According to HSE06, the CdFrI₃ (001) surface (C2/m) (12.2 Å thick) has an ionization potential of 6.64 eV.